DFT results

crystal	space group	case	theory	remark	result
Ca-Ag-Pd-Zn compound Ca4Ag3PdZn2	C2, no. 5	-	optB88-vdW	doubtful: it includes the strain energy of another functional's geometry	energy of mixing from Ca2Pd2Zn and Ca2Ag2Zn in the Immm structure 6.876 meV/atom
ScGeTaO6	P42nm	Pb substituting for Sc, 1 in 4	r²SCAN	doubtful	net spin moment of the cell 0.500 μB; largest spin moment on one atom 0.103 μB
Ag-Al compound Ag5Al3	C2/m, no. 12	(100) surface, 9.2 Å film	r2SCAN+SOC	-	density of states within about 0.2 eV of the Fermi level 0.316 states/eV per atom
BeZn3S2Se2	Cmm2, no. 35	-	r²SCAN	-	lattice constant a 7.616 Å; lattice constant b 7.659 Å; lattice constant c 5.398 Å
niobium cobalt telluride (NbCo2Te3)	P2_1/m, no. 11	-	rVV10	without LO-TO splitting	highest zone-center phonon 268 cm-1
Pt-Ag-Cu compound PtAgCu2	P4/mmm, no. 123	Ag-site Pd, 1 in 8	HSE06	-	substitution energy -0.5 eV
CdHg4SeTe4	P1, no. 1	-	Stillinger-Weber (force field)	-	shear modulus (Hill average) 16.33 GPa; Young's modulus (Hill average) 43.61 GPa; highest zone-centre vibration of the computed cell 218.5 cm⁻¹; energy of mixing from Cd5SeTe4 and Hg5SeTe4 in the I-4 structure -1.660 meV/atom; Poisson's ratio (Hill average) 0.335; longitudinal speed of sound in a polycrystal 2.930 km/s
MnAu3	-	(0001) film, about 9 Å thick, with Pt for the outermost Au	HSE06	-	work function 5.0 eV
Ir-Rh-Co-Al compound IrRh2CoAl4	R-3m, no. 166	-	PBEsol	-	bulk modulus 215 GPa
Zr-Ti-Zn-Ga compound ZrTiZnGa	I-4m2, no. 119	(100) surface, 8.3 Å film	HISS+SOC	doubtful: it includes the strain energy of another functional's geometry	surface energy 1.8 J/m2
Pt2Al3	P-3m1	(11-20) surface, 4.2 Å film	r²SCAN	-	surface energy 1.6 J/m2
Sc-Nb-Co compound ScNbCo2	P4/mmm, no. 123	-	PET-OMat-S (machine-learned potential)	-	elastic constant C44 60.18 GPa; Poisson's ratio (Hill average) 0.283; longitudinal speed of sound in a polycrystal 5.362 km/s; transverse speed of sound in a polycrystal 2.951 km/s; elastic Debye temperature 395.2 K
hafnium zirconium boride (HfZrB4)	P6/mmm, no. 191	Zr-site Na, 1 in 4	r²SCAN	-	substitution energy 4.4 eV
Pd-Au-Sn compound Pd4AuSn	C2/m, no. 12	(100) surface, 8.4 Å film	r2SCAN+SOC	-	density of states within about 0.2 eV of the Fermi level 0.399 states/eV per atom
Mg4CdTe5	R3m	-	PET-MAD-S 1.6 (machine-learned potential)	-	elastic constant C44 10.81 GPa; Poisson's ratio (Hill average) 0.348; longitudinal speed of sound in a polycrystal 3.547 km/s; transverse speed of sound in a polycrystal 1.713 km/s; elastic Debye temperature 176.9 K
GaAl4PSb4	Imm2, no. 44	(100) surface, 4.3 Å film	r²SCAN	-	ionization potential 5.5 eV
Mg-Ga compound MgGa	P-6m2, no. 187	(11-20) surface, 9.5 Å film	HSE06	doubtful	density of states within about 0.2 eV of the Fermi level 0.328 states/eV per atom
Ruddlesden-Popper Ba2SnO4	I4/mmm, no. 139	(100) surface, 4.2 Å film	HSE06	-	electron affinity 1.5 eV
Sc-Ta-Fe compound ScTaFe4	F-43m, no. 216	Ta-site Hf, 1 in 4	MS-B86bl	doubtful: it includes the strain energy of another functional's geometry	substitution energy -0.5 eV
MgHfNiZn	F-43m	-	SCAN+rVV10	doubtful: it includes the strain energy of another functional's geometry	formation energy -0.3 eV/atom
MnFe2Si	Fm-3m	Zn substituting for Fe, 1 in 16	PBEsol+DMFT	-	largest lasting moment of a d shell in the paramagnet 2.731 μB; largest instantaneous moment of a d shell 3.058 μB
Ru-Ni-Al compound Ru2NiAl2	I4mm, no. 107	neutral Al vacancy defect (8-fold site), 25-atom cell, from the pure elements	LDA	doubtful: it includes the strain energy of another functional's geometry	formation energy 4.2 eV
MgPd6Ga8	-	(10-11) film, about 12 Å thick (on the ordered crystal's own axes), with Al for the outermost Ga	LDA	-	computed band gap 0.0 eV
Sc2Pt2Ga	Immm	(100) surface, 4.2 Å film	PBEsol	-	density of states within about 0.2 eV of the Fermi level 0.806 states/eV per atom